Nb₅Co₄Ru₂Pt in Imm2 by OFR2 (remark: doubtful: it includes the strain energy of another functional's geometry) → energy of formation -0.18 eV/atom
MgScAlO₄ in Imma by DFT-r2SCAN → lattice constant a 5.873 Å, lattice constant b 6.002 Å, lattice constant c 8.346 Å
Ta₃WC₃ in R3m by MACE-MPA-0 (machine-learned potential) → shear modulus (Hill average) 56.59 GPa, Young's modulus (Hill average) 159.6 GPa, elastic constant C11 508.5 GPa, elastic constant C12 207.7 GPa, elastic constant C13 206.2 GPa, elastic constant C33 425.4 GPa
Ir₅Rh₄(0 0 1) surface in I4/mmm, 5.7 Å slab by OFR2 (remark: doubtful) → density of states within about 0.2 eV of the Fermi level 1.460 states/eV per atom
TaW₄(1 0 0) surface in I4/m, 14.2 Å slab by EAM (force field) → surface energy 2.79 J/m2
InAlSe₂(0 1 0) surface in P1̄, 15.1 Å slab by DFT-r2SCAN → electron affinity 3.88 eV
Pd₂AgSb(1 1 0) surface in Fm3̄m, 6.8 Å slab by DFT-HSE06 → computed band gap 0.00 eV
In₂PSb in P3m1, Ge(P), 1 out of 9 by DFT-PBEsol → density of states within about 0.4 eV of the Fermi level 0.141 states/eV per atom
Au3InSbBi in P21/m, (010) surface, 8.2 Å film by DFT-r2SCAN → density of states within about 0.2 eV of the Fermi level 0.314 states/eV per atom
Fe₃Sn(101̄0) surface in P6₃/mmc, 9.3 Å slab by PBEsol+DMFT → largest lasting moment of a d shell in the paramagnet 2.228 μB, largest instantaneous moment of a d shell 2.559 μB
Fr₂NaFeCl₆(1 1 0) surface in Fm3̄m, 11.0 Å slab by r2SCAN+rVV10 → largest spin moment on one atom 4.069 μB
SrZn₂Al₅(0 1 0) surface in Immm, 11.0 Å slab by DFT-HSE06 → work function 4.12 eV
D022 niobium trialuminide by vdW-DF3-opt2 → density of states within about 0.4 eV of the Fermi level 0.170 states/eV per atom
Ag₂MnGeTe₄ in I4̄2m, Te(Mn)⁰, 32-atom supercell by DFT-r2SCAN → density of states within about 0.4 eV of the Fermi level 0.222 states/eV per atom, spin polarisation near the Fermi level -25.54 %, net spin moment of the cell 14.37 μB, largest spin moment on one atom 4.477 μB
BaSrZn₂ in R3m, Znᵢ⁰, 28-atom supercell by DFT-r2SCAN → density of states within about 0.4 eV of the Fermi level 0.903 states/eV per atom
HfAgZn14 in Amm2, neutral Ag-on-Zn antisite (next to 12 Zn), 32-atom cell, from the pure elements by DFT-PBEsol → defect formation energy -0.17 eV
TiMnGa₄ in P4/mmm, titanium-site vanadium, 1 out of 4 by DFT-r2SCAN (remark: doubtful) → spin polarisation near the Fermi level -5.59 %, largest spin moment on one atom 2.686 μB
In₂BSb₃(1 0 0) surface in I4̄m2, 4.2 Å slab by DFT-HSE06 → computed smallest direct gap 0.611 eV
TiSTe in P2/m, two-dimensional (2D) nanosheet, 2 layers thick by DFT (LDA) → cleavage energy 0.31 J/m2
Nb₂PdSi₂(1 0 0) surface in P4/mbm, 19.1 Å slab by DFT-HSE06 → computed band gap 0.00 eV
NdRh2P2 in P4/nmm by PET-OMat-S (machine-learned potential) → volume 16.7 Å³/atom
tin sesquiselenide(0001) surface in R3̄c, 9.7 Å slab by vdW-DF-cx (remark: doubtful: it includes the strain energy of another functional's geometry) → surface energy 0.30 J/m2
Zr3Ir2PdAl3 in P-62m, (10-10) surface, 12.3 Å film by optB88-vdW (remark: doubtful: it includes the strain energy of another functional's geometry) → surface energy 2.30 J/m2
Zr₅MnSb₂ in I4/mcm by DFT-HSE06 (remark: doubtful: it includes the strain energy of another functional's geometry) → energy of formation -0.53 eV/atom